## MgZnCd4O6 (P3m1)
r2SCAN results
electron effective mass: 0.13 electron masses

## Al₂As₃GaIn₂P₂ (Pm, #6)
r2SCAN results
electron effective mass: 0.10 electron masses

## O₈SiSn₂Ti (Pm, #6)
PBE results
electron effective mass: 0.52 electron masses

## NaMgF3 (Cmcm)
PBEsol results
electron effective mass: 0.53 electron masses

## PbSnSTe (R3m)
GLLB-SC results
electron effective mass: 0.16 electron masses

## alpha-Cl₃CsPb
r2SCAN results
electron effective mass: 0.28 electron masses

## HfSSe (P2₁/m, #11), free-standing 2D crystal, 3-layer
PBE+rVV10L results
remark: doubtful: the result may have an error that comes from the set-up or the analysis
electron effective mass: 0.40 electron masses

## C₂Si₃Sn (P321, #150)
GLLB-SC results
electron effective mass: 0.41 electron masses

## α-GeS, free-standing 2D crystal, 3-layer
LDA results
remark: doubtful
electron effective mass: 1.67 electron masses

## AlAsGaInP₂ (Cm, #8)
r2SCAN results
electron effective mass: 0.15 electron masses

## titanium cobalt iridium antimonide Ti₄CoIr₃Sb₄ (P4̄3m, #215)
PBEsol results
electron effective mass: 0.64 electron masses

## ILaO (P4/nmm, #129)
PBE+D3(BJ) results
electron effective mass: 0.77 electron masses

## Ge₃O₈Si (P2, #3)
r2SCAN results
electron effective mass: 0.29 electron masses

## Ge₂LuNbO₈ (I4̄m2, #119)
PBE results
electron effective mass: 2.02 electron masses

## scandium indium aluminum nitride Sc₂In₃AlN₆ (P2/m, #10)
r2SCAN results
electron effective mass: 0.17 electron masses

## AsGa₅P₄ (Cm, #8)
GLLB-SC results
electron effective mass: 0.33 electron masses

## molybdenum tungsten oxide MoW₂O₉ (Cmmm, #65)
PBE results
remark: doubtful: the gap is so narrow that the bands may be inverted
electron effective mass: 0.24 electron masses

## hafnium zirconium titanium oxide Hf₂ZrTiO₈ (I4̄, #82)
BLYP results
electron effective mass: 3.06 electron masses

## rock salt BrNa
PBE results
electron effective mass: 0.32 electron masses

## GeMg₂O₆Ti (R3, #146)
LDA results
remark: doubtful
electron effective mass: 2.11 electron masses

## Ge₂MgO₆Zn (R3, #146)
AM05 results
electron effective mass: 0.27 electron masses

## BrCl₉I₂Li₁₂ (C2/m, #12)
LDA results
electron effective mass: 0.43 electron masses

## gadolinium gallium oxide GdGaO₃ (C2/m, #12)
PBEsol results
electron effective mass: 0.42 electron masses

## SSe₇W₄ (Cm, #8)
r2SCAN+D3(BJ) results
electron effective mass: 0.54 electron masses

## magnesium beryllium oxide MgBe₃O₄ (Cm, #8)
PBE results
electron effective mass: 0.48 electron masses

## MoSSe (Pm), sheet, 1 layer
PBE+D3(BJ) results
remark: doubtful
electron effective mass: 0.55 electron masses

## BiSb₃Te₆ (Pm, #6), free-standing 2D crystal, 1L nanosheet
PBE+D3(BJ) results
electron effective mass: 0.10 electron masses

## 2H-S₂W, free-standing 2D crystal, 1L nanosheet
vdW-DF2 results
electron effective mass: 0.35 electron masses

## indium aluminum oxide InAlO₃ (R3c, #161)
revPBE+D3(BJ) results
electron effective mass: 0.31 electron masses

## AgKO₃Si (C2/c, #15)
PBEsol results
electron effective mass: 0.43 electron masses

## gallium aluminum sulfide GaAlS₃ (Cc, #9)
PW91 results
electron effective mass: 0.35 electron masses

## C₈GeSi₆Sn (Cm, #8)
PBE+rVV10L results
remark: doubtful
electron effective mass: 0.31 electron masses